We ran r2SCAN+D3(BJ) on HfGeO$_{4}$ [Cmmm] and found that its lowest Γ-point phonon frequency excluding acoustic modes (imaginary reported as negative) is 133.4 cm⁻¹.
We ran LDA on InScN$_{2}$ [R$\bar{3}$m] (uniaxially strained by -1.5% along [0001]) and found that its E$_{strained}$ − E$_{unstrained}$ is 2.696 meV per atom and its applied uniaxial stress (σ > 0 for tension) is -4.908 GPa.
When SnInAu [F$\bar{4}$3m] is calculated with r2SCAN, the V/N is 24.3 Å^3/atom.
When Ge$_{2}$N$_{2}$O [Cmc2$_{1}$] is calculated with LAK, the calculated smallest valence-to-conduction band gap at the same k-point is 3.376 eV.
When Al$_{2}$Cu$_{3}$Ag$_{3}$ [R$\bar{3}$m] is calculated with PBEsol, the unit-cell parameter a is 4.302 angstrom, the c lattice constant is 21.19 angstrom, the density ρ is 8.336 g/cm3 and the mean nearest-neighbour distance is 2.574 angstrom.
We ran revPBE on BaCaCd4Sb4 [P2/m] (+4.5% uniaxial strain along [010]) (remark: doubtful) and found that its average DOS within approximately ±0.2 eV of the Fermi level is 0.036 states/eV per atom.
We ran r2SCAN+D3(BJ) on GaInSe$_{2}$ [R3m] (biaxially strained by -1% in the (0001) plane) and found that its calculated smallest valence-to-conduction band gap at the same k-point is 1.001 eV.
We ran PBE+D3(BJ) on SnReS3Se [P3m1] (+1.5% biaxial strain in the (0001) plane) and found that its average DOS within approximately ±0.4 eV of the Fermi level is 0.392 states/eV per atom, its E$_{strained}$ − E$_{unstrained}$ is 5.598 meV per atom and its average of the two in-plane principal stresses (tension taken as positive) is 2.942 GPa.